compound	symmetry	theory	volume [Å³/atom]
SrBi2HfO6	R3	MACE-MPA-0+D3(BJ) (machine-learned potential)	15.7